DFT results

According to DFT-r2SCAN, AuAg2 in P-62m has a density of states within about 0.4 eV of the Fermi level of 0.258 states/eV per atom. At the OFR2 level, a (001)-oriented slab of Co2PtNi2 (film thickness ca. 8 Å, Miller indices {110} in the underlying tetragonal lattice, Pd substitution at the outermost Co positions) shows a magnetic moment of 0.78 μB/atom. According to MACE-MPA-0 (machine-learned potential), a substitutional Tl impurity at the Ge site in GeSb2Te4 in R3m (1 of 4 replaced) (remark: doubtful: it includes the strain energy of another functional's geometry) has a substitution energy of 0.09 eV. According to DFT-PBEsol, the (110) surface of Nb2Ru3In in P4/mmm (9.0 Å film) has a work function of 4.57 eV. At the DFT-r2SCAN level, the (101) surface of ThFe2Ge2 in I4/mmm (7.5 Å film) (remark: doubtful: the cells may differ in a second way, such as a distortion that only some of them made, so their differences needn't come from the stated change) shows a density of states within about 0.2 eV of the Fermi level of 0.815 states/eV per atom. At the DFT-r2SCAN level, a neutral Mg antisite on the Zn site (site 1 of 2) in MgCdZn6O8 in P3m1 (32-atom cell, μi = μi(pure element)) shows a formation energy of -2.46 eV. According to DFT-HSE06, a neutral H interstitial in Be12Pd in I4/mmm (in the beryllium-rich limit, using a cell of 52 atoms) (remark: doubtful: it includes the strain energy of another functional's geometry) has a formation energy of 1.14 eV. According to HISS, Mg5Pd in P31m has a density of states within about 0.4 eV of the Fermi level of 0.319 states/eV per atom. At the r²SCAN+SOC level, a neutral S vacancy (site 3 of 3) in NbW2S3Se3 in P3m1 (36-atom cell, μi = μi(pure element)) (remark: doubtful: it includes the strain energy of another functional's geometry) shows a formation energy of 3.60 eV. At the HISS level, a 2D sheet of CoS2O6F2 in P-3 (2L) shows a calculated band gap of 6.48 eV. At the DD-r²SCANH level, Mg2NiO4 in Imma shows a calculated widest gap near the Fermi level of 2.445 eV and a calculated gap between filled and empty levels of 2.445 eV. At the DFT-HSE06 level, the (010) facet of Sn6AsTe3S2 in C2/m (6.4 Å thick film) shows a work function of 4.43 eV. At the DFT-HSE06 level, the (100) facet of RuAsSe in P2_1 (11.2 Å thick film) shows a calculated smallest direct gap of 0.791 eV. At the DFT-r2SCAN level, a neutral O vacancy (site 1 of 2) in Zr8C4O3 in C2/m (30-atom cell, μi = μi(pure element)) shows a formation energy of 5.23 eV. At the DFT (LDA) level, a substitutional As impurity at the P site (site 4 of 4) in In2GaP3 in Pmm2 (1 of 12 replaced) (remark: doubtful: it includes the strain energy of another functional's geometry) shows a substitution energy of 0.14 eV. At the PET-OMAD-S (machine-learned potential) level, the (11-20) facet of ScAgGe in P-6m2 (8.6 Å thick film) shows a surface energy of 1.34 J/m2. According to r²SCAN+D3(BJ)-ATM, a neutral N self-interstitial in HfTa5N6 in P-3m1 (48-atom supercell) has a density of states within about 0.4 eV of the Fermi level of 0.282 states/eV per atom. According to DFT-PBEsol, a neutral As vacancy (site 1 of 2) in ordered InAs0.8Sb0.2 in Cm (30-atom cell, μi = μi(pure element)) has a formation energy of 2.33 eV. At the DFT-PBEsol level, Y6As5Bi in C2/m shows a formation energy of -1.46 eV/atom. At the PET-OMat-S (machine-learned potential) level, a neutral N interstitial in Ag4Cu in C2/m (in the copper-rich limit, using a cell of 30 atoms) shows a formation energy of 2.18 eV. At the DFT-HSE06 level, the (001) facet of PtCuZn3 in C2/c (8.7 Å thick film) shows a work function of 4.70 eV. At the DFT-PBEsol level, the (010) facet of RbC in Pnma (7.0 Å thick film) shows a calculated band gap of 2.22 eV. At the DFT-r2SCAN level, Ga substituting for Sn (site 3 of 4) in MgLa2Sn9 in P4/mmm (1 in 18) shows a substitution energy of 0.15 eV. At the DFT-HSE06 level, a (101)-oriented slab of Zr6C2N (thickness ≈ 10 Å, indexed as {301} in the underlying tetragonal cell) shows a calculated band gap of 0.00 eV. According to DFT-PBEsol, a neutral P interstitial in In2Al3P2As3 in C2 (30-atom cell, from the pure elements) (remark: doubtful) has a formation energy of 2.62 eV. According to vdW-DF-cx, a substitutional Al impurity at the Co site in HfCoSi in Pnma (1 of 8 replaced) has a density of states within about 0.4 eV of the Fermi level of 0.634 states/eV per atom. According to DFT-HSE06, a neutral P-on-N antisite in Ga2AlN2P in Imm2 (30-atom cell, from the pure elements) has a formation energy of 1.10 eV. At the DFT-r2SCAN level, the (100) facet of LaAuGaAl2 in Imm2 (4.3 Å thick film) shows a surface energy of 1.22 J/m2. At the DFT-HSE06 level, CaCo2In9 in P6/mmm shows a density of states within about 0.4 eV of the Fermi level of 0.245 states/eV per atom. At the PBEsol+DMFT level, the (100) facet of YRhPO in P4/nmm (5.9 Å thick film) shows a largest lasting moment of a d shell in the paramagnet of 0.107 μB, a largest instantaneous moment of a d shell of 1.211 μB and a mass enhancement of the quasiparticles of 1.072. At the DFT-PBEsol level, NbCu2 in I4/mmm shows a volume of 13.4 Å³/atom. According to HSEsol, the (110) facet of B2 ThSe (15.3 Å thick film) has a density of states within about 0.2 eV of the Fermi level of 0.690 states/eV per atom.